DFT results

Crystal & Space group & Functional & Remark & E$_{form}$ [eV/atom] \\
\hline
ZrTiV$_3$Ir & R3m, no. 160 & rMS-RPBEl & doubtful: it includes the strain energy of another functional's geometry & -0.44 \\
La$_2$TaPt$_4$Si$_3$ & P$\bar{4}$m2, no. 115 & DFT-PBEsol & - & -1.02 \\